Calculated properties

Formula; Space group; System; Functional; Remark; Surface energy per unit area [J m-2]
MnAl3 (10-10) surface; P-6m2; -; r²SCAN; -; 1.3
Sr2AuIn5; Cmcm; (100) surface; r²SCAN; -; 0.6
Sr2OTe (113) surface; P4/nmm; -; r²SCAN; perhaps lowered by a distortion; 0.4
orthorhombic Fe3B; Pnma; (121) surface; r²SCAN; -; 2.7
W2Co21B6 (111) surface; Fm-3m; -; r²SCAN; -; 2.7
Ta4BeB3 (104) surface; Pmm2; -; r²SCAN; -; 3.8
ZnAlPSe; R3m; (11-20) surface; r²SCAN; -; 0.7
half-Heusler ZrPtSn (110) surface; -; -; r²SCAN; -; 1.9
CdSiSb2 (116) surface; I-42d; -; r2SCAN+rVV10; -; 0.7
SrSc2F8 (001) surface; I-42m; -; r²SCAN; -; 0.6
Na2CuAs (100) surface; Cmcm; -; r2SCAN+rVV10; -; 0.5
NaTlBi2 (211) surface; P4/mmm; -; r²SCAN; perhaps lowered by a distortion; 0.3